Simulation summary

With harmonic transition-state theory on RPBE//rev-vdW-DF2, we obtain for CH₃NCCH(ads) → CH₂NCCH(ads) + H(ads) on Al/Cu-terminated θ-CuAl₂(101) a log10 of the forward rate constant in s⁻¹ (200 °C) of 2.8, a log10 of the forward rate constant in s⁻¹ (300 °C) of 4.6, a log10 of the forward rate constant in s⁻¹ (400 °C) of 5.8 and a log10 of the backward rate constant in s⁻¹ (300 °C, per site at unit coverages) of 7.4.